Calculations on Hf2Nb2TaTi3C8 in #1 with GGA-PBEsol yield a density of states within about 0.4 eV of the Fermi energy of 0.269 states/eV per atom, a max. Γ phonon freq. (computed cell) of 742.7 1/cm and a ΔE_mix vs. C2/m HfNbTi2C4 and C2/m HfNbTa2C4 of -11.93 meV per atom. Calculations on HfTi2Se6 in #163 with vdW-DF yield a density of states within about 0.4 eV of the Fermi energy of 0.328 states/eV per atom. With GGA-PBEsol, we obtain for a Mo dopant on a Co site in Hg2CuTi-type Mn2CoGe (1/8 substitution) (remark: doubtful) a density of states within about 0.4 eV of the Fermi energy of 0.759 states/eV per atom, a spin polarization near E_F of 55.87 %, a total magnetization of the cell of 21.02 μB and a largest local magnetic moment (spin contribution) of 2.655 μB. With HSE, we obtain for a Ca dopant on a Sr site in SrRu2GeP in #107 (dopant: Ca, 11.1%) a density of states within about 0.4 eV of the Fermi energy of 0.322 states/eV per atom. Calculations on Ti2FeIr in #225 with r²SCAN yield a density of states within about 0.4 eV of the Fermi energy of 0.502 states/eV per atom, a spin polarization near E_F of 43.51 % and a largest local magnetic moment (spin contribution) of 1.797 μB. Calculations on a Zr dopant on a Ta site (site 1 of 2) in HfTi2TaN4 in #156 (dopant: Zr, 25%) with GGA-PBEsol yield a density of states within about 0.4 eV of the Fermi energy of 0.355 states/eV per atom. With r²SCAN, we obtain for a neutral Sr vacancy in Sr2Ir4SnSb3 in P-4m2 (30-atom cell) a density of states within about 0.4 eV of the Fermi energy of 0.534 states/eV per atom. Calculations on a Li dopant on a Ga site in Ca3Mg2Ga in #12 (1/6 substitution) with r²SCAN yield a density of states within about 0.4 eV of the Fermi energy of 0.668 states/eV per atom. Calculations on WSiC2 in #160 with GGA-PBEsol yield a density of states within about 0.4 eV of the Fermi energy of 0.368 states/eV per atom. Calculations on neutral Co on the Ni site (site 4 of 4) in Fe4Co2Pt5Ni5 in #38 (supercell size: 32 atoms) with r²SCAN yield a density of states within about 0.4 eV of the Fermi energy of 0.591 states/eV per atom, a spin polarization near E_F of -46.18 %, a total magnetization of the cell of 44.53 μB and a largest local magnetic moment (spin contribution) of 3.325 μB. With TM, we obtain for Sn substituting for Ge (next to 3 Ir) in Mg4IrPdGe2 in P-6m2 (12.5% Sn) a density of states within about 0.4 eV of the Fermi energy of 0.205 states/eV per atom. With r²SCAN, we obtain for YSc7 in Fm-3m a density of states within about 0.4 eV of the Fermi energy of 1.766 states/eV per atom. With LAK, we obtain for a neutral missing Hf atom in Hf2NiAl3 in #166 (supercell size: 24 atoms) a density of states within about 0.4 eV of the Fermi energy of 0.621 states/eV per atom. With r²SCAN+SOC, we obtain for Ti2Pd2InGa in #187 a density of states within about 0.4 eV of the Fermi energy of 0.696 states/eV per atom. Calculations on Sc5Ge3 in Fmmm with DFT-LDA yield a density of states within about 0.4 eV of the Fermi energy of 1.094 states/eV per atom. With HSE, we obtain for a C dopant on a N site (site 1 of 2) in Ga5AlN2As4 in #8 (1/6 substitution) a density of states within about 0.4 eV of the Fermi energy of 0.089 states/eV per atom. With r²SCAN+SOC, we obtain for CaPt2 in #194 a density of states within about 0.4 eV of the Fermi energy of 0.534 states/eV per atom. With revTPSS, we obtain for ZrNb5Au2 in #115 a density of states within about 0.4 eV of the Fermi energy of 1.070 states/eV per atom. Calculations on a neutral missing B atom (site 1 of 2) in CaCr2B6 in #71 (supercell size: 27 atoms) with HSE yield a density of states within about 0.4 eV of the Fermi energy of 0.274 states/eV per atom. Calculations on a neutral missing C atom (site 2 of 3) in Ta4V2C3 in #156 (supercell size: 36 atoms) with r²SCAN+SOC yield a density of states within about 0.4 eV of the Fermi energy of 0.494 states/eV per atom. Calculations on Ta substituting for Sn in δ-AuSn in P63/mmc (1 in 16) with HSE yield a density of states within about 0.4 eV of the Fermi energy of 0.348 states/eV per atom. Calculations on neutral interstitial Nb in Ba2TiNbO6 in #123 (supercell size: 30 atoms) with LAK yield a density of states within about 0.4 eV of the Fermi energy of 0.268 states/eV per atom. With GGA-PBEsol, we obtain for MgMnSn4 in #69 a density of states within about 0.4 eV of the Fermi energy of 0.556 states/eV per atom and a largest local magnetic moment (spin contribution) of 2.040 μB. With GGA-PBEsol, we obtain for a Be dopant on a Ni site in L12 PtNi3 in #221 (1/24 substitution) a density of states within about 0.4 eV of the Fermi energy of 1.466 states/eV per atom, a spin polarization near E_F of -46.87 %, a total magnetization of the cell of 17.18 μB and a largest local magnetic moment (spin contribution) of 0.713 μB. Calculations on a neutral missing Al atom (next to 6 Al, 2 Cu, 3 Mo and 1 W) in WMo3Cu2Al10 in #65 (supercell size: 32 atoms) with GGA-PBEsol yield a density of states within about 0.4 eV of the Fermi energy of 0.468 states/eV per atom. With GGA-PBEsol, we obtain for a Sr dopant on a Ba site (next to 2 Pt and 1 S) in Ba8Pt3S in #166 (dopant: Sr, 3.12%) a density of states within about 0.4 eV of the Fermi energy of 0.722 states/eV per atom. Calculations on a neutral missing N atom (site 3 of 3) in Zr4N3 in #160 (supercell size: 28 atoms) with r²SCAN yield a density of states within about 0.4 eV of the Fermi energy of 0.477 states/eV per atom. With GGA-PBEsol, we obtain for a neutral interstitial H atom in Ti5P3 in #193 (supercell size: 32 atoms) a density of states within about 0.4 eV of the Fermi energy of 0.840 states/eV per atom. Calculations on a Ta dopant on a Sc site (14-fold site) in Mg5Sc3 in #65 (1/12 substitution) with GGA-PBEsol yield a density of states within about 0.4 eV of the Fermi energy of 0.853 states/eV per atom. With r²SCAN, we obtain for a Cl dopant on a Se site in Sc4As3Se in #221 (1/4 substitution) a density of states within about 0.4 eV of the Fermi energy of 0.271 states/eV per atom. Calculations on neutral Sc on the Zn site (6-fold site) in Sc2Au2Zn3 in #12 (supercell size: 28 atoms) with r²SCAN yield a density of states within about 0.4 eV of the Fermi energy of 0.494 states/eV per atom. With GGA-PBEsol, we obtain for Ca3Ni7Si2 in #166 a density of states within about 0.4 eV of the Fermi energy of 0.573 states/eV per atom, a modulus of rigidity (Hill average) of 54.47 GPa, a modulus of elasticity (Hill average) of 140.7 GPa, a second-order elastic constant C11 of 178.3 GPa, a second-order elastic constant C12 of 67.49 GPa and a second-order elastic constant C13 of 77.59 GPa.